First-principles data

amorphous GaZnO_x (Ga/Zn = 1/5), Zn atom (bonded to 4 O; 2.58 Å from the defect) at an O vacancy holding two H (charge +2; as one H on metal and a hydroxyl; the missing O was bonded to 2 Ga and 1 Zn; nearest metals Ga at 1.7 Å, Zn at 2.0 Å, Ga at 2.9 Å, Zn at 3.0 Å and Ga at 3.3 Å) by LAK on r²SCAN geometries (remark: such values missed their lab check; a learned potential made the glass) → quadrupole coupling C_Q of ⁶⁷Zn 17.0 MHz
amorphous In-Zn oxide (In:Zn = 1:2), Zn atom (bonded to 4 O at 1.93 to 2.01 Å), defect-free, quenched sample 4 by LAK on r²SCAN geometries (remark: such values missed their lab check; a learned potential made the glass) → quadrupole coupling C_Q of ⁶⁷Zn -18.2 MHz
amorphous InZnO_x (In/Zn = 1/5), Zn atom (bonded to 4 O; 3.77 Å from the defect) at an O vacancy with one H 2.6 Å away (charge +1; as H on metal; the missing O was bonded to 1 In and 3 Zn; the metals nearest to the vacant site are Zn at 2.4 Å, Zn at 2.6 Å, Zn at 2.7 Å, In at 2.9 Å and Zn at 3.1 Å) by HSE06 on r²SCAN geometries (remark: such values missed their lab check; a learned potential made the glass; includes a lasting rearrangement of the glass; the sign means little, as η is near 1) → quadrupole coupling C_Q of ⁶⁷Zn -17.2 MHz